potassium indium tungstate (KInW₂O₈) (space group P3̄m1, trigonal) by r²SCAN => formation energy -2.24 eV per atom